Computed values

(101) surface of α-cristobalite SiO₂ with 4.9 Q³ silanols/nm², band of the antisymmetric C-H stretch of CH3 bonded to N (the lower in wavenumber of 2 such; 7 modes per cell) at the reacting site after the step Mg-O-H* + Hf(NMe2)4 → Mg-O-Hf(NMe2)3* + HNMe2 (earlier: MgCp2 binds at O-H and loses Cp as CpH, then H2O replaces the grafted group's Cp with OH, releasing CpH), 1.6 nm² cell by PBEsol (remark: not checked against measurements; the product may have lower forms; rough, from few k-points) -> sum of the two in-plane components of the infrared intensity per cell 230 km/mol